DFT results

Compound, Space group, lab value, Method, Formation energy [eV per atom]
quadruple perovskite Mn4Cu3DyO12, -, -, r²SCAN+U, -1.87
MnTl2LiBr5, Cmc2_1, -, r²SCAN+U+rVV10, -1.22
ErAu3Al7, R-3c, -, DFT-r2SCAN, -0.55
Al2BaSi2, P-3m1, -, DFT-r2SCAN, -0.34
LaNi3Sn2, P-62m, -, DFT-r2SCAN, -0.45
Pt2CoK2S4, C2/m, -, DFT-r2SCAN, -0.82
SnSr2BaO, P4/mmm, -, r²SCAN+rVV10, -1.69
Bi2Sr6ON, Fm-3m, -, r²SCAN+rVV10, -1.43
Au3MoHf4, P4/mmm, -, DFT-r2SCAN, -0.40
Bi2Au2Ca, P2_1/m, -, r²SCAN+rVV10, -0.39
Zr4GeAs7, Pm, -, DFT-r2SCAN, -0.93
Cu2NbAl, P4/mmm, -, DFT-r2SCAN, -0.15
In3YSm2Te6, C2/m, -, r²SCAN+rVV10, -1.15
Zr6CON2, R3, -, DFT-r2SCAN, -1.57
GeI2, P6_3mc, GeI2 (P-3m1): formation enthalpy -92 kJ/mol (298 K), r²SCAN+rVV10, -0.31
NpInPbBr6, P-31c, -, r²SCAN+U, -1.37
SnZnLa2, P2_1/m, -, DFT-r2SCAN, -0.65
URbOSe2, P2_1/m, -, r²SCAN+rVV10, -2.02
Sc6SiAs2Se3, C2/m, -, DFT-r2SCAN, -1.63
SnGa2Ni2, P-3m1, -, DFT-r2SCAN, -0.24
Sn7Pt2Ba3, Cmmm, -, DFT-r2SCAN, -0.67
TiVO4, C2, -, r²SCAN+U, -2.86
WIn3O7, P1, -, r²SCAN+U, -1.94
PtGe13Si17P, Pm, -, DFT-r2SCAN, -0.01